r2SCAN run on Ca1 Cu5 (P6/mmm), (10-10) face, outermost layer Cu, subsurface 2 Cu finished: workfunction = 4.45 eV
r2SCAN run on Ge2 La1 Pd1 (Cmcm), (010) face, outermost layer Pd, subsurface 2 Ge finished: workfunction = 4.66 eV
r2SCAN run on B3 Co1 Ti1 (Cmcm), (010) face, outermost layer Co, subsurface B finished: workfunction = 5.01 eV
r2SCAN run on La4NiSi3 (Pmm2), (010) surface, ending in La2Si2 over La2NiSi finished: workfunction = 3.29 eV
r2SCAN run on ZrAl3-type Pd₃In, (001) face, outermost layer PdIn, subsurface 2 Pd finished: workfunction = 4.38 eV
r2SCAN run on Ag1 Au2 In3 Y3 (P-62m), (10-10) face, outermost layer YAgIn, subsurface In finished: workfunction = 3.94 eV
r2SCAN run on N3 O1 Ti4 (Pm-3m), (210) face, outermost layer TiN (out of Ti₂ON), subsurface Ti₂N₂ finished: workfunction = 2.92 eV
r2SCAN run on Y3ScAl8 (R3m), (0001) surface, ending in 3 Al over Y and Al finished: workfunction = 4.43 eV
r2SCAN run on Ca5 In2 N4 (Cmce), (100) face, outermost layer Ca5 In2 N4, subsurface Ca5 In2 N4 finished: workfunction = 2.87 eV
r2SCAN run on C14 TiFe₂, (0001) face, outermost layer half a layer of Fe, subsurface Ti finished: workfunction = 3.46 eV
r2SCAN+rVV10 run on Sb16Te3 (R-3m), (10-14) surface, ending in Sb over Sb, Sb, Te and Sb finished: workfunction = 4.36 eV
r2SCAN run on Cu4 Mg1 Y5 (P4/mmm), (100) face, outermost layer MgCu₄, subsurface 5 Y finished: workfunction = 4.11 eV
r2SCAN run on Ca1 Fe4 O12 Sr3 (Amm2), (011) face, outermost layer half a layer of O, subsurface O finished: workfunction = 5.68 eV
r2SCAN run on Ge2 Ni1 Tm1 (Cmcm), (010) face, outermost layer Ge, subsurface Tm finished: workfunction = 4.94 eV
r2SCAN run on Ga5 Pt1 U1 (P4/mmm), (100) face, outermost layer 3 Ga, subsurface UPtGa₂ finished: workfunction = 4.51 eV
r2SCAN run on C4 O3 Ti8 (C2/m), (001) face, outermost layer Ti₄C₃O, subsurface Ti₄CO₂ finished: workfunction = 3.42 eV